DFT results

Within HSE06 + spin-orbit coupling, p-type carriers in BaHf(AsO₄)₂ (space group C2/m) is found to have a Seebeck coefficient α for a doping density of 1e+18/cm³ at 300 K of 726 uV/K, a Seebeck coefficient α for a doping density of 1e+19/cm³ at 300 K of 528 uV/K, a Seebeck coefficient α for a doping density of 1e+20/cm³ at 300 K of 330 uV/K and a Seebeck coefficient α for a doping density of 1e+21/cm³ at 300 K of 139 uV/K.
Electrons in AgIn2SbTe2 (space group Cmc21) was studied in HSE06 + spin-orbit coupling, where its Seebeck coefficient α for a doping density of 1e+18/cm³ at 300 K equals -165 uV/K and its Seebeck coefficient α for a doping density of 1e+19/cm³ at 300 K equals -54 uV/K.
P-type carriers in KSbF₆ (space group P4₂/mcm) was studied in HSE06 + spin-orbit coupling (remark: The holes are so heavy that they may hop rather than move in bands, which the calculation assumes), where its Seebeck coefficient α for a doping density of 1e+18/cm³ at 300 K equals 802 uV/K, its Seebeck coefficient α for a doping density of 1e+19/cm³ at 300 K equals 604 uV/K, its Seebeck coefficient α for a doping density of 1e+20/cm³ at 300 K equals 406 uV/K and its Seebeck coefficient α for a doping density of 1e+21/cm³ at 300 K equals 215 uV/K.
Within HSE06 + spin-orbit coupling, electrons in GaAlSb2 (space group I-42d) is found to have a Seebeck coefficient α for a doping density of 1e+18/cm³ at 300 K of -457 uV/K, a Seebeck coefficient α for a doping density of 1e+19/cm³ at 300 K of -265 uV/K, a Seebeck coefficient α for a doping density of 1e+20/cm³ at 300 K of -121 uV/K and a Seebeck coefficient α for a doping density of 1e+21/cm³ at 300 K of -45 uV/K.
CB electrons in YCuS₂ (space group Pnma) was studied in r2SCAN + spin-orbit coupling, where its Seebeck coefficient α for a doping density of 1e+18/cm³ at 300 K equals -612 uV/K, its Seebeck coefficient α for a doping density of 1e+19/cm³ at 300 K equals -414 uV/K, its Seebeck coefficient α for a doping density of 1e+20/cm³ at 300 K equals -219 uV/K and its Seebeck coefficient α for a doping density of 1e+21/cm³ at 300 K equals -60 uV/K.
Within r2SCAN + spin-orbit coupling, CB electrons in weberite Pb₂Sb₂O₇ (space group Ima2) is found to have a Seebeck coefficient α for a doping density of 1e+18/cm³ at 300 K of -507 uV/K, a Seebeck coefficient α for a doping density of 1e+19/cm³ at 300 K of -314 uV/K, a Seebeck coefficient α for a doping density of 1e+20/cm³ at 300 K of -144 uV/K and a Seebeck coefficient α for a doping density of 1e+21/cm³ at 300 K of -40 uV/K.
Within HSE06 + spin-orbit coupling, CB electrons in NaBeAs (space group P6₃/mmc) is found to have a Seebeck coefficient α for a doping density of 1e+18/cm³ at 300 K of -586 uV/K, a Seebeck coefficient α for a doping density of 1e+19/cm³ at 300 K of -389 uV/K, a Seebeck coefficient α for a doping density of 1e+20/cm³ at 300 K of -201 uV/K and a Seebeck coefficient α for a doping density of 1e+21/cm³ at 300 K of -71 uV/K.
Within r2SCAN + spin-orbit coupling, p-type carriers in LiSmGe (space group P-62m) (remark: The undoped crystal's own electrons and holes change the coefficient by 10 μV/K or more up to 10²⁰ per cm³ at 300 K, up to 10²⁰ at 600 K and up to 10²¹ at 900 K, and the second set's often at heavier doping and lower temperature too. Those values, of which some even have their sign reversed, hang on the overlap, and on giving electrons and holes the same relaxation time. r2SCAN can close a real gap. In the DFT code and without spin-orbit coupling, HSE06 gives these bands no gap) is found to have a Seebeck coefficient α for a doping density of 1e+18/cm³ at 300 K of -57 uV/K, a Seebeck coefficient α for a doping density of 1e+19/cm³ at 300 K of -39 uV/K, a Seebeck coefficient α for a doping density of 1e+20/cm³ at 300 K of 88 uV/K and a Seebeck coefficient α for a doping density of 1e+21/cm³ at 300 K of 54 uV/K.